r2SCAN gives tetragonal CaPtSi₃ [I4mm] a shear strain γ at the maximum of the stress–strain curve of 26 % and an ideal shear strength on the (001) plane along the a axis of 13.38 GPa.
r2SCAN predicts that tetragonal Gd₅Au₂Te [I4/mcm] has a shear strain γ at the maximum of the stress–strain curve of 20 % and an ideal shear strength on the (001) plane along the a axis of 5.05 GPa.